First-principles data

wurtzite aluminum nitride, Ta incorporated on the Al sublattice (Ta_{Al}), charge -1, spin 3/2, about Cs symmetry, nucleus: Al with 4 N at 1.86 to 1.95 Å, 2.93 Å from the atom with the most spin, mean of 2 alike by HSE06 (remark: sensitive to the k-mesh) → ²⁷Al quadrupolar coupling constant -4.86 MHz, asymmetry parameter of the electric-field-gradient (EFG) tensor 0.06, spin-up minus spin-down electron count in the atom's Voronoi cell 0.140 electrons, atomic s spin population ρs (PAW sphere) 0.001 electrons, integrated p spin density inside the atomic PAW sphere 0.015 electrons, atomic d spin population ρd (PAW sphere) 0.017 electrons
theta-alumina, H–Mg complex (Hᵢ–Mg_{Al}), charge +1, spin 1/2, on the Al site with 6 O at a mean 1.93 Å, about C1 symmetry, nucleus: Al with 6 O at 1.87 to 1.98 Å, 1.98 Å from the atom with the most spin by HSE06 (remark: HSE06, which gave the structure, may spread the hole too far) → ²⁷Al quadrupolar coupling constant 5.10 MHz, asymmetry parameter of the electric-field-gradient (EFG) tensor 0.18, spin-up minus spin-down electron count in the atom's Voronoi cell -0.007 electrons, atomic s spin population ρs (PAW sphere) -0.002 electrons, integrated p spin density inside the atomic PAW sphere -0.003 electrons, atomic d spin population ρd (PAW sphere) -0.002 electrons